LDA predicts that Na4Cd2CS2 (No. 123) (on the lattice of Na4Mg2CS2) has a density of states within about 0.2 eV of the Fermi level of 0.376 states/eV per atom.